monoclinic hafnium(IV) oxide, complex of a sulfur-for-oxygen substitution and a vacant oxygen site (SO–VO), charge +1, spin 1/2, on the O site with 3 Hf at a mean 2.08 Å and the O site with 3 Hf at a mean 2.08 Å, about C1 symmetry, nucleus: Hf with 7 O at 2.04 to 2.24 Å, 3.89 Å from the atom with the most spin by DD-PBE0 on HSE06 geometries (remark: hardly checked against measurements for such a metal; the orbital term is left out, and may be large; the isotropic part lacks core polarization) => isotropic ¹⁷⁷Hf hyperfine coupling a 13.4 MHz, axial ¹⁷⁷Hf hyperfine coupling b (A∥ = a + 2b) -0.35 MHz